{"compound": "TaN (tantalum nitride)", "space_group": "#189", "system": "interstitial I atom, I_N plus the kicked-out N atom, p_HI = p_H2 = 1 bar, competing compounds not considered", "method": "RPBE on rescaled r²SCAN geometries", "remark": "not checked against measurements; the small cell strains the interstitial, raising its energy", "log10 of the iodine solubility (atoms per host atom) at 100 °C": -173.4, "log10 of the iodine solubility (atoms per host atom) at 400 °C": -98.7, "log10 of the iodine solubility (atoms per host atom) at 800 °C": -64.0}
{"compound": "Al", "space_group": "Fm-3m", "system": "interstitial I, I takes a site of Al and pushes that atom out, under 1 bar each of HI and H2, if no compound forms", "method": "RPBE on rescaled r²SCAN geometries", "remark": "not checked against measurements; the small cell strains the interstitial, raising its energy", "log10 of the iodine solubility (atoms per host atom) at 100 °C": -83.7, "log10 of the iodine solubility (atoms per host atom) at 400 °C": -48.1, "log10 of the iodine solubility (atoms per host atom) at 800 °C": -31.5}
{"compound": "intermetallic RuAl", "space_group": "#221", "system": "interstitial I atom, I_Al plus the kicked-out Al atom, p_HI = p_H2 = 1 bar, competing compounds not considered", "method": "r2SCAN meta-GGA", "remark": "not checked against measurements; the lowest interstitial has a host atom off its site, which may take a high barrier to reach; the small cell strains the interstitial, raising its energy", "log10 of the iodine solubility (atoms per host atom) at 100 °C": -118.8, "log10 of the iodine solubility (atoms per host atom) at 400 °C": -67.8, "log10 of the iodine solubility (atoms per host atom) at 800 °C": -44.1}